Calculated properties

Within DFT-r2SCAN, Sc5O2N3 [C2/m] is found to have a bulk modulus B of 204 GPa.
Within DFT-r2SCAN, the tetragonal Pt3IrW2V2 (114) surface [I-4m2] is found to have an electron work function of 5.18 eV.